DFT results

- Cu4SeO (space group P-43m): PBEsol (remark: doubtful: the cell and its end members may not have kept one structure) ΔE_mix vs. Pn-3m Cu2O and Pn-3m Cu2Se -7.214 meV per atom